r2SCAN predicts that the (010) face of Rb2AuCuTe2 [C2/m, #12] (d_slab = 8.1 Å) has a surface energy of 0.33 J/m².

r²SCAN+SOC predicts that the (10-10) surface of MgRuAs [P-62m] (5.8 Å film) has a surface energy of 1.51 J/m².

r2SCAN predicts that the (100) surface of Li2AcBS4 [I-42m] (6.3 Å film) has a surface energy of 0.75 J/m².

optPBE-vdW predicts that the (11-20) face of Hf4SnC2Se [P-6m2, #187] (d_slab = 5.0 Å) (remark: doubtful: it includes the strain energy of another functional's geometry) has a surface energy of 2.12 J/m².

rev-vdW-DF2 gives the (110) face of Ir4CuAl5 [P4/mmm, #123] (d_slab = 8.4 Å) (remark: doubtful: it includes the strain energy of another functional's geometry) a surface energy of 1.94 J/m².

OFR2 predicts that the (11-20) surface of SrZn3 [R-3m] (8.6 Å film) (remark: doubtful: it includes the strain energy of another functional's geometry) has a surface energy of 0.86 J/m².

PBEsol predicts that the (100) surface of Rb5Cl4I [C2/m] (20.5 Å film) has a surface energy of 0.24 J/m².

PBEsol predicts that the (100) face of MnCoGa [I4mm, #107] (d_slab = 7.4 Å) has a surface energy of 2.07 J/m².

r2SCAN predicts that the (10-10) face of kotulskite (PdTe) [P63/mmc, #194] (d_slab = 3.6 Å) has a surface energy of 0.37 J/m².

PET-OMat-S (machine-learned potential) predicts that the (100) face of GaB4As5 [Imm2, #44] (d_slab = 3.5 Å) has a surface energy of 0.76 J/m².

PBEsol predicts that the (010) face of AgSn5 [Cmmm, #65] (d_slab = 14.7 Å) has a surface energy of 0.42 J/m².

PBEsol gives the (001) face of Hf5C4N [I4/m, #87] (d_slab = 9.2 Å) a surface energy of 1.90 J/m².